Simulation summary

[TASK] oxygen vacancy (V_O) close to the interface between amorphous Al2O3 and amorphous SiO2, 2.6 Å from interface 1 on the amorphous Al2O3 side (remark: one site in one model; includes a wider rearrangement of the stack; a lower structure may be missing; the same calculation in HSE06 missed its lab check): (+2/0) charge transition level above the VBM of amorphous Al2O3 = 3.51 eV